Computed values

Within MACE-MPA-0 (machine-learned potential), Sc$_3$CoPt$_2$ (space group P4/mmm) is found to have a lowest zone-centre optic mode frequency (negative when imaginary) of 66.36 cm-1. Within DFT (r2SCAN), WFeIr2 (space group P4/mmm) is found to have a lowest zone-centre optic mode frequency (negative when imaginary) of 91.84 cm-1.